Calculated properties

AlP (P2/m, no. 10) by r²SCAN → density 2.33 g/cm³, energy above competing phases 40 meV/atom, cohesive energy 4.19 eV/atom; vs measured: AlP (F-43m): cohesive energy = 4.26 eV per atom (bulk 3D crystal); AlP (cubic, F-43m): density = 2.4 g/cm³ (300 K)
AlFe<sub>2</sub>W<sub>8</sub> (P4/nmm, no. 129) by r²SCAN → density 16.18 g/cm³, energy above competing phases 59 meV/atom, cohesive energy 6.97 eV/atom, states at Fermi level 0.40 per eV per atom
Re<sub>2</sub>WN (P3m1, no. 156) by r²SCAN → density 18.94 g/cm³, cohesive energy 7.13 eV/atom, states at Fermi level 0.441 per eV per atom
Mo<sub>11</sub>U<sub>2</sub>Y<sub>68</sub>Sr<sub>3</sub>O<sub>144</sub> (P-1, no. 2) by r²SCAN → density 5.42 g/cm³, energy above competing phases 30 meV/atom, cohesive energy 6.91 eV/atom, states at Fermi level 0.00 per eV per atom
RuIr2Ga4Sn (P-4n2) by r²SCAN → density 11.42 g/cm³, energy above competing phases 64 meV/atom, cohesive energy 4.78 eV/atom, states at Fermi level 0.06 per eV per atom
TiO<sub>2</sub> (P4<sub>1</sub>2<sub>1</sub>2, no. 92) by r²SCAN → density 3.64 g/cm³, cohesive energy 6.59 eV/atom; vs measured: TiO2 (phase not stated): cohesive energy = 6.609 eV per atom (atomisation enthalpy at 298 K); TiO2 (rutile, P42/mnm): density = 4.2 g/cm³ (specific gravity)
CdGa4S7 (C2) by r²SCAN → density 3.82 g/cm³, energy above competing phases 10 meV/atom, cohesive energy 3.56 eV/atom
Sr<sub>4</sub>Sb<sub>6</sub>O<sub>19</sub> (Pn-3, no. 201) by r²SCAN → density 5.49 g/cm³, energy above competing phases 67 meV/atom, cohesive energy 4.75 eV/atom
NaBaBiB<sub>2</sub>O<sub>6</sub> (P-1, no. 2) by r2SCAN+rVV10 → density 5.41 g/cm³, energy above competing phases 47 meV/atom, cohesive energy 5.62 eV/atom
IrRh<sub>5</sub>As<sub>3</sub> (I-4m2, no. 119) by r²SCAN → density 11.15 g/cm³, energy above competing phases 38 meV/atom, cohesive energy 5.22 eV/atom, states at Fermi level 0.34 per eV per atom
CsBa2ReO6 (P21/c) by r²SCAN → density 6.55 g/cm³, energy above competing phases 19 meV/atom, cohesive energy 5.36 eV/atom
Bi2MgO6 (P-31m) by r²SCAN → density 7.71 g/cm³, energy above competing phases 119 meV/atom, cohesive energy 3.87 eV/atom
Co<sub>2</sub>SrF<sub>6</sub> (Cm, no. 8) by r²SCAN → density 4.25 g/cm³, energy above competing phases 71 meV/atom, cohesive energy 4.67 eV/atom
Bi<sub>9</sub>Pb<sub>8</sub>Te<sub>9</sub> (C2/m, no. 12) by r2SCAN+rVV10 → density 8.71 g/cm³, energy above competing phases 39 meV/atom, cohesive energy 2.98 eV/atom, states at Fermi level 0.15 per eV per atom
AlCa<sub>3</sub>O (Pm-3m, no. 221) by r²SCAN → density 2.42 g/cm³, energy above competing phases 13 meV/atom, cohesive energy 3.94 eV/atom, states at Fermi level 0.54 per eV per atom
NiBaO2 (#63) by r2SCAN+U+rVV10 → density 6.13 g/cm³, energy above competing phases 32 meV/atom
MgSnO2(OH)2 (P21/c) by r2SCAN+rVV10 → density 4.73 g/cm³, energy above competing phases 10 meV/atom, cohesive energy 4.58 eV/atom
Al<sub>2</sub>O<sub>3</sub> (P2<sub>1</sub>/c, no. 14) by r²SCAN → density 3.66 g/cm³, energy above competing phases 36 meV/atom, cohesive energy 6.41 eV/atom; vs measured: Al2O3 (phase not stated): density = 3.99 g/cm³ (298 K, hexagonal), cohesive energy = 3060 kJ/mol (enthalpy of atomization)
WFeNaK<sub>3</sub>O<sub>8</sub> (P3m1, no. 156) by r2SCAN+U → density 3.68 g/cm³, energy above competing phases 60 meV/atom
FeSm2LiO6 (#14) by r2SCAN+U → density 6.97 g/cm³, energy above competing phases -8 meV/atom
CuSi<sub>2</sub>P<sub>3</sub> (Cc, no. 9) by r²SCAN → density 3.30 g/cm³, energy above competing phases -100 meV/atom, cohesive energy 4.18 eV/atom
Sn<sub>3</sub>Sc<sub>2</sub>Li<sub>3</sub> (P6<sub>3</sub>/mcm, no. 193) by r²SCAN → density 4.16 g/cm³, cohesive energy 3.32 eV/atom, states at Fermi level 0.562 per eV per atom
MoW<sub>2</sub>Fe<sub>2</sub>O<sub>12</sub> (C2/c, no. 15) by r2SCAN+U → density 4.26 g/cm³, energy above competing phases 30 meV/atom
Hf<sub>7</sub>Sr<sub>16</sub>PoO<sub>32</sub> (P-1, no. 2), without spin polarization by PBE0 → density 6.47 g/cm³